Simulation summary

HSE06 ΔSCF on r2SCAN+rVV10 geometries predicts that a B atom (in BCl2; bonded to 2 Cl, and to F of the surface) of reacted BCl3 (split into BCl2F (with F from the slab, with no bond to the surface) and Cl (on Al)) on AlN(10-10), with one F on each top Al and one H on each top N (adsorbed at an areal density of 1.08/nm²) (remark: its lab check passed, but had no case like this; other products may be lower) has an EB(B 1s) (adsorbate-free surface E_vac = 0, calibrated to one experimental line) of 200.28 eV. transition-state theory with Eckart tunneling on PW6B95-D3(BJ)//ωB97X-D3(BJ) gives the gas-phase conversion of BBr₃ to BBr₂OOH via protonolysis by H₂O₂ with release of HBr (remark: the same calculation in ωB97M-V missed its lab check on rates) a log₁₀ of the rate coefficient in cm³ molecule⁻¹ s⁻¹ at 100 °C in the high-pressure limit of -19.5, a log₁₀ of the rate coefficient in cm³ molecule⁻¹ s⁻¹ at 200 °C in the high-pressure limit of -18.4, a log₁₀ of the rate coefficient in cm³ molecule⁻¹ s⁻¹ at 300 °C in the high-pressure limit of -17.6 and a log₁₀ of the rate coefficient in cm³ molecule⁻¹ s⁻¹ at 400 °C in the high-pressure limit of -17.0. ωB97M-V//ωB97X-D3(BJ) predicts that gaseous ScCl2(NMe3) (name: dichloro(trimethylamine)scandium) (remark: not checked against measurements; a ground state's spin is unsure) has an adiabatic electron affinity (AEA) of 0.15 eV. DD-PBE0 on HSE06 geometries gives a defect pair of scandium substituting for silicon and titanium substituting for silicon (Sc_Si–Ti_Si) in 4H-carborundum (4H polytype, charge 0, spin 1/2, on the quasi-cubic site of Si and the quasi-cubic site of Si, about C1 symmetry, nucleus: C with 4 Si at 1.90 to 1.93 Å, 3.19 Å from the atom with the most spin) a ¹³C isotropic hyperfine parameter a_iso of 4.07 MHz, an anisotropic ¹³C HFC A_aniso (A∥ = A_iso + 2A_aniso) of 3.50 MHz and an integrated spin magnetization in the atom's Voronoi volume of 0.030 electrons.